Calculated properties

## Fe<sub>3</sub>GaMg<sub>2</sub> [R-3m, No. 166]
MS-PBEl results
enthalpy of formation: 0.0 eV atom⁻¹